Relaxed structures from a DFT study of the ligand transfer F* + HBr → Br* + HF, which hands Br to a top Hf atom (originally bonded to 5 F and 3 O) on fluorinated monoclinic HfO2(-111), with 18.3 F per nm²

They can include metastable forms and reference structures, such as a clean host or a free molecule. Learned potentials proposed many of the starting structures, and made any amorphous part.

A slab (BrF48HHf36O48), relaxed in r2SCAN+rVV10 with the first 48 atoms held:
134
Lattice="11.8704 0 0 -4.9449 11.0328 0 0 0 25" pbc="T T F"
F 9.338 1.95 6.002
F 3.736 5.632 6
F -1.868 9.308 6
F 6.496 1.331 6.55
F 0.893 5.012 6.549
F 7.156 8.689 6.55
F 2.478 2.904 6.79
F 8.741 6.584 6.793
F 3.136 10.257 6.793
F -0.059 2.375 6.91
F 6.208 6.051 6.912
F 0.603 9.726 6.913
F 7.902 3.656 7.112
F 2.297 7.333 7.113
F -3.308 11.009 7.113
F 10.588 0.273 7.436
F 4.982 3.952 7.436
F -0.624 7.63 7.437
O 4.238 0.622 7.831
Hf 9.644 2.478 7.787
O -1.368 4.301 7.831
Hf 4.039 6.155 7.787
O 4.898 7.978 7.832
Hf -1.566 9.832 7.787
Hf 6.326 0.195 8.047
Hf 0.721 3.875 8.045
Hf 6.986 7.552 8.046
Hf 3.796 2.488 8.232
Hf -1.809 6.166 8.234
Hf 4.457 9.844 8.233
F 8.348 0.873 8.5
F 2.743 4.551 8.499
F -2.862 8.229 8.502
Hf 0.484 0.349 8.714
Hf 6.749 4.027 8.713
Hf 1.143 7.705 8.713
F 1.806 2.053 8.871
O 5.873 2.157 8.941
F 8.072 5.729 8.873
O 0.267 5.835 8.941
F 2.467 9.407 8.875
O 6.533 9.512 8.942
O -0.677 2.062 9.205
O 5.588 5.74 9.205
O -0.017 9.419 9.206
O 8.494 3.226 9.455
O 2.889 6.904 9.455
O -2.716 10.583 9.456
O 3.81 2.912 10.171
O -1.794 6.591 10.172
O 4.471 10.269 10.172
O 6.601 0.202 10.479
O 0.996 3.879 10.478
O 7.261 7.556 10.479
O 0.211 0.251 10.816
O 6.477 3.928 10.815
O 0.871 7.606 10.816
Hf 5.504 1.972 11.088
Hf -0.101 5.65 11.088
Hf 6.164 9.327 11.089
O 4.211 0.419 11.269
Hf -0.293 2.311 11.296
O -1.394 4.097 11.268
Hf 5.972 5.988 11.298
O 4.871 7.774 11.269
Hf 0.368 9.666 11.298
O 9.632 1.684 11.536
Hf 8.529 3.469 11.512
O 4.026 5.361 11.535
Hf 2.925 7.148 11.513
O -1.579 9.039 11.536
Hf -2.68 10.825 11.514
Hf 8.342 0.131 11.717
Hf 2.738 3.808 11.716
Hf -2.868 7.487 11.716
O 1.758 1.851 11.989
O 8.026 5.528 11.988
O 2.421 9.207 11.989
O 7.245 1.903 12.331
O 1.639 5.58 12.333
O -3.966 9.258 12.331
O 4.433 2.864 12.639
O -1.175 6.542 12.637
O 5.092 10.218 12.639
O -0.266 2.55 13.354
O 6.001 6.226 13.353
O 0.398 9.906 13.353
O 2.654 0.052 13.605
O 8.921 3.727 13.606
O 3.312 7.403 13.605
F 0.172 0.049 13.94
O 2.367 3.619 13.854
F 6.441 3.725 13.94
O -3.24 7.298 13.857
F 0.83 7.405 13.936
O 3.027 10.975 13.859
Hf 1.493 1.756 14.088
Hf 7.756 5.436 14.086
Hf 2.151 9.11 14.089
F 5.497 1.214 14.314
F -0.112 4.89 14.305
F 6.155 8.568 14.314
Hf 4.447 3.282 14.575
Hf -1.161 6.962 14.572
Hf 5.106 10.635 14.575
Hf 7.52 1.895 14.771
Hf 1.913 5.575 14.762
Hf -3.693 9.251 14.771
O 9.612 1.472 14.967
Hf -1.41 3.297 15.026
O 4.002 5.148 14.971
Hf 4.853 6.974 15.039
O -1.603 8.828 14.968
Hf -0.75 10.653 15.036
F 3.25 1.83 15.379
F -2.353 5.504 15.377
F 3.91 9.181 15.379
F 0.333 2.119 15.692
F 6.603 5.796 15.692
F 0.996 9.475 15.692
F 8.332 3.379 15.913
F 2.71 7.061 15.905
F -2.893 10.742 15.907
F 5.785 2.86 16.011
F 0.174 6.529 16.003
F 6.439 10.214 16.012
F 1.74 4.414 16.244
F 7.362 0.746 16.26
F 8.016 8.101 16.257
F 4.517 0.159 16.813
F -1.071 3.847 16.814
F 5.175 7.508 16.816
H 0.068 4.79 18.321
Br 0.615 5.621 19.338

A slab (BrF48HHf36O48), relaxed in r2SCAN+rVV10 with the first 48 atoms held:
134
Lattice="11.8704 0 0 -4.9449 11.0328 0 0 0 25" pbc="T T F"
F 9.338 1.95 6.002
F 3.736 5.632 6
F -1.868 9.308 6
F 6.496 1.331 6.55
F 0.893 5.012 6.549
F 7.156 8.689 6.55
F 2.478 2.904 6.79
F 8.741 6.584 6.793
F 3.136 10.257 6.793
F -0.059 2.375 6.91
F 6.208 6.051 6.912
F 0.603 9.726 6.913
F 7.902 3.656 7.112
F 2.297 7.333 7.113
F -3.308 11.009 7.113
F 10.588 0.273 7.436
F 4.982 3.952 7.436
F -0.624 7.63 7.437
O 4.238 0.622 7.831
Hf 9.644 2.478 7.787
O -1.368 4.301 7.831
Hf 4.039 6.155 7.787
O 4.898 7.978 7.832
Hf -1.566 9.832 7.787
Hf 6.326 0.195 8.047
Hf 0.721 3.875 8.045
Hf 6.986 7.552 8.046
Hf 3.796 2.488 8.232
Hf -1.809 6.166 8.234
Hf 4.457 9.844 8.233
F 8.348 0.873 8.5
F 2.743 4.551 8.499
F -2.862 8.229 8.502
Hf 0.484 0.349 8.714
Hf 6.749 4.027 8.713
Hf 1.143 7.705 8.713
F 1.806 2.053 8.871
O 5.873 2.157 8.941
F 8.072 5.729 8.873
O 0.267 5.835 8.941
F 2.467 9.407 8.875
O 6.533 9.512 8.942
O -0.677 2.062 9.205
O 5.588 5.74 9.205
O -0.017 9.419 9.206
O 8.494 3.226 9.455
O 2.889 6.904 9.455
O -2.716 10.583 9.456
O 3.812 2.911 10.169
O -1.794 6.594 10.169
O 4.473 10.267 10.181
O 6.608 0.205 10.491
O 0.994 3.877 10.473
O 7.258 7.563 10.482
O 0.21 0.251 10.818
O 6.478 3.925 10.816
O 0.871 7.608 10.815
Hf 5.502 1.973 11.091
Hf -0.102 5.649 11.086
Hf 6.16 9.331 11.102
O 4.21 0.421 11.267
Hf -0.293 2.312 11.296
O -1.398 4.097 11.258
Hf 5.972 5.99 11.295
O 4.87 7.776 11.279
Hf 0.371 9.669 11.299
O 9.631 1.684 11.538
Hf 8.532 3.473 11.508
O 4.025 5.36 11.526
Hf 2.922 7.143 11.511
O -1.575 9.041 11.538
Hf -2.679 10.827 11.513
Hf 8.352 0.125 11.734
Hf 2.739 3.809 11.711
Hf -2.864 7.486 11.711
O 1.761 1.852 11.984
O 8.023 5.531 11.98
O 2.428 9.201 11.991
O 7.248 1.9 12.35
O 1.633 5.577 12.325
O -3.961 9.261 12.336
O 4.431 2.869 12.633
O -1.174 6.534 12.633
O 5.09 10.216 12.674
O -0.255 2.582 13.346
O 5.995 6.222 13.349
O 0.41 9.927 13.349
O 2.641 0.049 13.611
O 8.911 3.734 13.599
O 3.287 7.364 13.605
O -3.233 7.293 13.844
F 0.164 0.076 13.92
O 2.367 3.631 13.85
F 6.434 3.73 13.938
F 0.82 7.41 13.932
O 3.028 10.965 13.88
Hf 1.489 1.77 14.079
Hf 7.753 5.441 14.08
Hf 2.15 9.105 14.081
F 5.482 1.24 14.314
F -0.109 4.903 14.321
F 6.182 8.551 14.305
Hf 4.435 3.292 14.578
Hf -1.164 6.957 14.572
Hf 5.125 10.64 14.625
Hf 7.529 1.915 14.702
Hf 1.923 5.593 14.75
Hf -3.662 9.259 14.739
O 9.609 1.488 14.905
O -1.57 8.834 14.925
Hf -1.412 3.312 15.032
O 4.004 5.162 14.976
Hf 4.859 6.983 15.031
Hf -0.739 10.667 15.043
F 3.941 9.117 15.317
F 3.237 1.834 15.378
F -2.357 5.496 15.378
F 0.324 2.107 15.686
F 6.607 5.813 15.689
F 1.01 9.485 15.692
F 8.319 3.372 15.897
F 2.708 7.07 15.917
F -2.833 10.714 15.923
F 5.732 2.919 16.028
F 0.164 6.556 16.015
F 6.578 10.166 15.968
F 7.271 0.82 16.224
F 1.748 4.439 16.24
F 8.099 8.085 16.229
F 4.532 0.161 16.825
F -1.1 3.81 16.825
F 5.194 7.525 16.815
Br 4.406 10.954 17.909
H 5.572 10.237 18.301

A slab (BrF47Hf36O48), relaxed in r2SCAN+rVV10 with the first 48 atoms held:
132
Lattice="11.8704 0 0 -4.9449 11.0328 0 0 0 25" pbc="T T F"
F 9.338 1.95 6.002
F 3.736 5.632 6
F -1.868 9.308 6
F 6.496 1.331 6.55
F 0.893 5.012 6.549
F 7.156 8.689 6.55
F 2.478 2.904 6.79
F 8.741 6.584 6.793
F 3.136 10.257 6.793
F -0.059 2.375 6.91
F 6.208 6.051 6.912
F 0.603 9.726 6.913
F 7.902 3.656 7.112
F 2.297 7.333 7.113
F -3.308 11.009 7.113
F 10.588 0.273 7.436
F 4.982 3.952 7.436
F -0.624 7.63 7.437
O 4.238 0.622 7.831
Hf 9.644 2.478 7.787
O -1.368 4.301 7.831
Hf 4.039 6.155 7.787
O 4.898 7.978 7.832
Hf -1.566 9.832 7.787
Hf 6.326 0.195 8.047
Hf 0.721 3.875 8.045
Hf 6.986 7.552 8.046
Hf 3.796 2.488 8.232
Hf -1.809 6.166 8.234
Hf 4.457 9.844 8.233
F 8.348 0.873 8.5
F 2.743 4.551 8.499
F -2.862 8.229 8.502
Hf 0.484 0.349 8.714
Hf 6.749 4.027 8.713
Hf 1.143 7.705 8.713
F 1.806 2.053 8.871
O 5.873 2.157 8.941
F 8.072 5.729 8.873
O 0.267 5.835 8.941
F 2.467 9.407 8.875
O 6.533 9.512 8.942
O -0.677 2.062 9.205
O 5.588 5.74 9.205
O -0.017 9.419 9.206
O 8.494 3.226 9.455
O 2.889 6.904 9.455
O -2.716 10.583 9.456
O 4.48 10.289 10.136
O 3.781 2.923 10.186
O -1.795 6.532 10.182
O 6.533 0.215 10.451
O 0.977 3.849 10.504
O 7.298 7.554 10.463
O 0.229 0.237 10.777
O 6.471 3.946 10.82
O 0.865 7.608 10.821
Hf 6.179 9.3 11.042
Hf 5.435 2.012 11.129
Hf -0.07 5.622 11.099
O 4.883 7.771 11.152
O 4.168 0.434 11.347
Hf -0.338 2.232 11.289
Hf 5.974 5.994 11.285
Hf 0.355 9.676 11.337
O 9.561 1.685 11.482
Hf 8.506 3.488 11.543
O -1.349 4.035 11.49
O 4.041 5.384 11.542
Hf 2.933 7.171 11.511
Hf -2.703 10.832 11.524
Hf 8.282 0.125 11.612
O -1.594 9.056 11.572
Hf -2.853 7.464 11.709
Hf 2.752 3.822 11.782
O 8.047 5.545 11.991
O 2.401 9.248 11.954
O 1.733 1.896 12.068
O 7.17 1.921 12.314
O 1.679 5.596 12.329
O -3.997 9.275 12.351
O 5.068 10.173 12.517
O -1.137 6.543 12.601
O 4.418 2.92 12.705
O -0.393 1.324 13.27
O 6.044 6.323 13.334
O 0.504 10.057 13.388
O 3.492 7.63 13.495
O 8.588 3.653 13.639
O 8.087 0.068 13.75
O -2.497 10.991 13.709
O -3.18 7.28 13.838
O 2.23 3.573 13.947
F 0.915 7.46 13.92
Hf 1.367 1.679 14.122
Hf 7.73 5.436 14.116
Hf 2.267 9.183 14.106
F -0.043 4.914 14.277
Hf 5.305 10.901 14.283
F 6.306 3.734 14.425
F 5.427 1.39 14.507
Hf 7.644 1.973 14.547
Hf -1.109 6.811 14.548
F 6.259 8.815 14.461
Hf -3.424 9.193 14.69
Hf 4.259 3.312 14.765
O 3.932 5.283 14.8
O -1.385 8.743 14.834
Hf 1.853 5.57 14.858
Hf 4.872 7.087 14.969
O 9.612 1.568 15.101
Hf -0.624 10.657 15.174
F -4.686 10.932 15.23
F 4.065 9.459 15.292
F 3.101 1.69 15.416
F -2.445 5.543 15.412
F 0.192 2.459 15.719
F 6.598 5.957 15.701
F 2.702 7.28 15.729
F 1.111 9.525 15.73
F 0.27 6.526 16.025
F -2.483 10.417 16.124
F 7.239 1.05 16.173
F 8.333 3.365 16.256
F 8.028 8.239 16.273
F 1.946 4.478 16.402
F 4.948 3.238 16.532
Hf 10.225 2.778 16.643
F 5.067 7.601 16.782
F 4.734 0.21 16.908
F -1.017 4.428 17.301
Br 10.266 1.156 18.463

A slab (BrF48HHf36O48), relaxed in r2SCAN+rVV10 with the first 48 atoms held:
134
Lattice="11.8704 0 0 -4.9449 11.0328 0 0 0 25" pbc="T T F"
F 9.338 1.95 6.002
F 3.736 5.632 6
F -1.868 9.308 6
F 6.496 1.331 6.55
F 0.893 5.012 6.549
F 7.156 8.689 6.55
F 2.478 2.904 6.79
F 8.741 6.584 6.793
F 3.136 10.257 6.793
F -0.059 2.375 6.91
F 6.208 6.051 6.912
F 0.603 9.726 6.913
F 7.902 3.656 7.112
F 2.297 7.333 7.113
F -3.308 11.009 7.113
F 10.588 0.273 7.436
F 4.982 3.952 7.436
F -0.624 7.63 7.437
O 4.238 0.622 7.831
Hf 9.644 2.478 7.787
O -1.368 4.301 7.831
Hf 4.039 6.155 7.787
O 4.898 7.978 7.832
Hf -1.566 9.832 7.787
Hf 6.326 0.195 8.047
Hf 0.721 3.875 8.045
Hf 6.986 7.552 8.046
Hf 3.796 2.488 8.232
Hf -1.809 6.166 8.234
Hf 4.457 9.844 8.233
F 8.348 0.873 8.5
F 2.743 4.551 8.499
F -2.862 8.229 8.502
Hf 0.484 0.349 8.714
Hf 6.749 4.027 8.713
Hf 1.143 7.705 8.713
F 1.806 2.053 8.871
O 5.873 2.157 8.941
F 8.072 5.729 8.873
O 0.267 5.835 8.941
F 2.467 9.407 8.875
O 6.533 9.512 8.942
O -0.677 2.062 9.205
O 5.588 5.74 9.205
O -0.017 9.419 9.206
O 8.494 3.226 9.455
O 2.889 6.904 9.455
O -2.716 10.583 9.456
O 3.812 2.911 10.169
O -1.794 6.595 10.169
O 4.473 10.267 10.181
O 6.608 0.204 10.491
O 0.994 3.877 10.471
O 7.258 7.562 10.483
O 0.21 0.251 10.818
O 6.478 3.925 10.816
O 0.871 7.609 10.815
Hf 5.502 1.973 11.092
Hf -0.101 5.648 11.085
Hf 6.16 9.331 11.103
O 4.21 0.421 11.266
Hf -0.293 2.312 11.295
O -1.398 4.097 11.258
Hf 5.973 5.99 11.295
O 4.87 7.776 11.281
Hf 0.371 9.669 11.299
O 9.631 1.684 11.538
Hf 8.532 3.472 11.508
O 4.026 5.36 11.527
Hf 2.922 7.143 11.511
O -1.575 9.041 11.539
Hf -2.679 10.826 11.514
Hf 8.352 0.125 11.735
Hf 2.739 3.809 11.71
Hf -2.864 7.486 11.712
O 1.761 1.853 11.983
O 8.023 5.53 11.982
O 2.429 9.201 11.991
O 7.248 1.9 12.349
O 1.633 5.577 12.32
O -3.96 9.26 12.336
O 4.43 2.868 12.633
O -1.174 6.533 12.632
O 5.091 10.218 12.674
O -0.257 2.58 13.346
O 0.411 9.929 13.348
O 5.997 6.222 13.351
O 2.642 0.049 13.612
O 8.912 3.731 13.6
O 3.284 7.359 13.605
O -3.232 7.292 13.846
F 0.165 0.076 13.922
O 2.367 3.633 13.85
F 6.433 3.73 13.937
F 0.82 7.412 13.93
O 3.029 10.967 13.883
Hf 1.49 1.771 14.076
Hf 7.754 5.439 14.083
Hf 2.15 9.106 14.079
F 5.483 1.242 14.316
F -0.106 4.902 14.321
F 6.186 8.552 14.306
Hf 4.435 3.292 14.578
Hf -1.161 6.956 14.57
Hf 5.126 10.642 14.625
Hf 7.529 1.918 14.704
Hf -3.66 9.258 14.742
Hf 1.924 5.595 14.755
O 9.61 1.488 14.917
O -1.567 8.832 14.927
Hf -1.41 3.311 15.034
O 4.005 5.162 14.977
Hf 4.861 6.983 15.03
Hf -0.739 10.668 15.044
F 3.945 9.109 15.303
F 3.237 1.833 15.377
F -2.353 5.495 15.377
F 0.33 2.112 15.685
F 6.607 5.812 15.691
F 1.013 9.488 15.691
F 8.314 3.382 15.895
F 2.712 7.07 15.921
F -2.826 10.709 15.927
F 5.729 2.924 16.03
F 0.171 6.554 16.012
F 6.58 10.17 15.969
F 7.271 0.832 16.23
F 1.754 4.439 16.244
F 8.096 8.085 16.233
F 4.537 0.167 16.823
F -1.103 3.805 16.829
F 5.199 7.534 16.813
Br 4.371 10.859 17.908
H 5.474 10.025 18.248

A slab (BrF48HHf36O48), relaxed in r2SCAN+rVV10 with the first 48 atoms held:
134
Lattice="11.8704 0 0 -4.9449 11.0328 0 0 0 25" pbc="T T F"
F 9.338 1.95 6.002
F 3.736 5.632 6
F -1.868 9.308 6
F 6.496 1.331 6.55
F 0.893 5.012 6.549
F 7.156 8.689 6.55
F 2.478 2.904 6.79
F 8.741 6.584 6.793
F 3.136 10.257 6.793
F -0.059 2.375 6.91
F 6.208 6.051 6.912
F 0.603 9.726 6.913
F 7.902 3.656 7.112
F 2.297 7.333 7.113
F -3.308 11.009 7.113
F 10.588 0.273 7.436
F 4.982 3.952 7.436
F -0.624 7.63 7.437
O 4.238 0.622 7.831
Hf 9.644 2.478 7.787
O -1.368 4.301 7.831
Hf 4.039 6.155 7.787
O 4.898 7.978 7.832
Hf -1.566 9.832 7.787
Hf 6.326 0.195 8.047
Hf 0.721 3.875 8.045
Hf 6.986 7.552 8.046
Hf 3.796 2.488 8.232
Hf -1.809 6.166 8.234
Hf 4.457 9.844 8.233
F 8.348 0.873 8.5
F 2.743 4.551 8.499
F -2.862 8.229 8.502
Hf 0.484 0.349 8.714
Hf 6.749 4.027 8.713
Hf 1.143 7.705 8.713
F 1.806 2.053 8.871
O 5.873 2.157 8.941
F 8.072 5.729 8.873
O 0.267 5.835 8.941
F 2.467 9.407 8.875
O 6.533 9.512 8.942
O -0.677 2.062 9.205
O 5.588 5.74 9.205
O -0.017 9.419 9.206
O 8.494 3.226 9.455
O 2.889 6.904 9.455
O -2.716 10.583 9.456
O 3.811 2.911 10.169
O -1.793 6.594 10.169
O 4.473 10.267 10.18
O 6.607 0.205 10.49
O 0.994 3.878 10.474
O 7.259 7.562 10.481
O 0.21 0.25 10.818
O 6.478 3.925 10.816
O 0.871 7.608 10.815
Hf 5.5 1.973 11.091
Hf -0.101 5.649 11.086
Hf 6.162 9.33 11.101
O 4.21 0.42 11.267
Hf -0.293 2.312 11.297
O -1.398 4.098 11.26
Hf 5.972 5.99 11.295
O 4.871 7.775 11.276
Hf 0.371 9.668 11.3
O 9.63 1.684 11.537
Hf 8.533 3.473 11.507
O 4.025 5.361 11.527
Hf 2.922 7.145 11.512
O -1.575 9.041 11.539
Hf -2.68 10.826 11.514
Hf 8.352 0.123 11.731
Hf 2.738 3.81 11.712
Hf -2.864 7.486 11.711
O 1.761 1.852 11.984
O 8.024 5.53 11.98
O 2.426 9.202 11.99
O 7.247 1.9 12.35
O 1.635 5.579 12.326
O -3.961 9.26 12.335
O 4.43 2.87 12.633
O -1.174 6.534 12.633
O 5.091 10.214 12.672
O -0.257 2.579 13.346
O 5.995 6.219 13.348
O 0.41 9.926 13.351
O 2.645 0.052 13.61
O 8.904 3.727 13.603
O 3.294 7.379 13.605
O -3.234 7.292 13.844
F 0.166 0.072 13.921
O 2.364 3.629 13.85
F 6.432 3.729 13.939
F 0.821 7.409 13.934
O 3.028 10.964 13.873
Hf 1.488 1.768 14.078
Hf 7.751 5.441 14.079
Hf 2.151 9.106 14.085
F 5.479 1.242 14.311
F -0.112 4.9 14.319
F 6.175 8.549 14.306
Hf 4.433 3.291 14.579
Hf -1.164 6.955 14.572
Hf 5.125 10.637 14.62
Hf 7.531 1.915 14.688
Hf -3.666 9.254 14.747
Hf 1.917 5.589 14.755
O 9.608 1.484 14.899
O -1.572 8.832 14.929
Hf -1.412 3.307 15.035
O 3.998 5.161 14.972
Hf 4.857 6.981 15.033
Hf -0.741 10.665 15.041
F 3.933 9.138 15.344
F 3.234 1.834 15.38
F -2.359 5.492 15.375
F 0.322 2.104 15.686
F 6.606 5.807 15.688
F 1.006 9.479 15.695
F 8.32 3.358 15.903
F 2.701 7.072 15.912
F -2.833 10.712 15.923
F 5.728 2.92 16.031
F 0.164 6.549 16.014
F 6.575 10.16 15.967
F 7.262 0.812 16.21
F 1.745 4.433 16.243
F 8.095 8.073 16.229
F 4.536 0.164 16.822
F -1.1 3.81 16.826
F 5.181 7.506 16.819
Br 4.687 11.026 17.999
H 8.322 0.544 18.091
